First-principles data

distorted, bare (100) slab of cubic TaN, surface Ta atom (bonded to 5 N, and to S of the adsorbate; 0.6 Å below the adsorbate-free surface's top heavy atom) beside intact adsorbed MeSH, adsorbed at an areal density of 0.65/nm² by r2SCAN ΔSCF on r2SCAN+rVV10 geometries (remark: its lab check passed, but had no case like this; the thin slab distorts; the surface is metastable, as it has a lower form; the slab is probably too thin, so it may be 0.4 eV off) -> ΔBE(Ta 4f7/2) vs. the substrate peak -0.14 eV, Ta 4f7/2 CLS in the initial-state approximation, relative to the substrate peak -0.24 eV, final-state contribution to the Ta 4f7/2 core-level shift relative to the substrate peak 0.10 eV